HSE06 hybrid DFT gives a neutral B interstitial in UCu4Al8 (space group I4/mmm) (26-atom cell) a density of states within about 0.4 eV of the Fermi level of 0.283 states/eV per atom, a spin polarisation near the Fermi level of 7.08 %, a net spin moment of the cell of 3.987 μB and a largest spin moment on one atom of 1.754 μB. HSE12s predicts that a neutral As vacancy in Pd2AsSe (space group P21/c) (32-atom cell) has a density of states within about 0.4 eV of the Fermi level of 0.350 states/eV per atom. HSE06 hybrid DFT gives TaV2Mn3 (space group #123) a density of states within about 0.4 eV of the Fermi level of 0.195 states/eV per atom. r²SCAN+rVV10 gives Cl substituting for B in HfFe5B2 (space group Immm) (25% Cl) a density of states within about 0.4 eV of the Fermi level of 0.501 states/eV per atom, a spin polarisation near the Fermi level of -10.80 %, a net spin moment of the cell of 24.26 μB and a largest spin moment on one atom of 2.736 μB. r2SCAN meta-GGA gives rubidium copper trifluoride (RbCuF3) (space group #140) a density of states within about 0.4 eV of the Fermi level of 0.278 states/eV per atom, a shear modulus (Hill average) of 22.11 GPa, a Young's modulus (Hill average) of 57.13 GPa, an elastic constant C11 of 69.68 GPa, an elastic constant C12 of 7.26 GPa and an elastic constant C13 of 48.24 GPa. v2-sregTM gives Zr8Al4CN3 (space group #164) a density of states within about 0.4 eV of the Fermi level of 0.378 states/eV per atom. HSE06 hybrid DFT predicts that a neutral niobium monovacancy in TiNb2Sb (space group #131) (cell size N_atoms = 32) has a density of states within about 0.4 eV of the Fermi level of 0.748 states/eV per atom. HSE06 hybrid DFT predicts that an arsenic atom occupying a germanium lattice site in Sr3Ga2GeSi (space group #5) (1/5 substitution) has a density of states within about 0.4 eV of the Fermi level of 0.259 states/eV per atom. DFT (PBEsol) predicts that Mn6AlGa2B6 (space group #12) has a density of states within about 0.4 eV of the Fermi level of 0.630 states/eV per atom, a spin polarisation near the Fermi level of 15.08 %, a largest spin moment on one atom of 0.395 μB and an energy of mixing from Mn2AlB2 and Mn2GaB2 in the Cmmm structure of -0.651 meV/atom. BEEF-vdW predicts that a neutral Ru vacancy in NbRu2Fe (space group P4/mmm) (32-atom cell) has a density of states within about 0.4 eV of the Fermi level of 0.857 states/eV per atom, a spin polarisation near the Fermi level of -32.86 %, a net spin moment of the cell of 32.69 μB and a largest spin moment on one atom of 3.131 μB. DFT (PBEsol) gives a tin atom occupying a silicon lattice site in MnP-type palladium monosilicide (space group #62) (1/16 substitution) a density of states within about 0.4 eV of the Fermi level of 0.275 states/eV per atom. optB88-vdW predicts that an arsenic atom occupying a tellurium lattice site (site 2 of 3) in Zr2Ti2Se5Te3 (space group #1) (1/9 substitution) has a density of states within about 0.4 eV of the Fermi level of 0.332 states/eV per atom. HSE06 hybrid DFT gives a neutral O vacancy (next to 1 Ru) in LiBa3Ru2O9 (space group P-3m1) (30-atom cell) (remark: doubtful: the cells may be in different spin or electronic states, so their differences needn't come from the stated change) a density of states within about 0.4 eV of the Fermi level of 0.316 states/eV per atom. DFT (PBEsol) gives CoCuIn2 (space group #191) a density of states within about 0.4 eV of the Fermi level of 0.710 states/eV per atom, a spin polarisation near the Fermi level of -51.09 % and a largest spin moment on one atom of 1.039 μB. r2SCAN meta-GGA predicts that VRuFePt (space group #47) (remark: doubtful) has a density of states within about 0.4 eV of the Fermi level of 0.743 states/eV per atom, a spin polarisation near the Fermi level of -43.85 % and a largest spin moment on one atom of 3.138 μB. r2SCAN meta-GGA predicts that a boron atom occupying a nitrogen lattice site in Co3CuN (space group #221) (1/8 substitution) has a density of states within about 0.4 eV of the Fermi level of 0.521 states/eV per atom, a spin polarisation near the Fermi level of -51.34 %, a net spin moment of the cell of 39.75 μB and a largest spin moment on one atom of 1.682 μB.